crystal & system & method & remark & log10 of the backward rate constant in s⁻¹ (300 °C, per site at unit coverages) \\
\hline
SiH$_3$F* dissociation to SiH$_3$* + F* on the CoSi$_2$(110) surface exposing both Co and Si & - & harmonic transition-state theory on RPBE//rev-vdW-DF2 & it probably has a faster way to split; only an estimate, as no saddle converged; a reactant or product has no intact minimum & 7.5 \\
TaF* → Ta* + F* on Si-terminated TaSi$_2$(10$\bar{1}$2) with 3.9 Cl/nm² precoverage & simulation cell of 1.53 nm² in the surface plane & harmonic transition-state theory on r²SCAN+rVV10//rev-vdW-DF2 & the same calculation in rev-vdW-DF2 missed its lab check on clean surfaces' barriers; an adsorbed state may be short-lived & 12.0 \\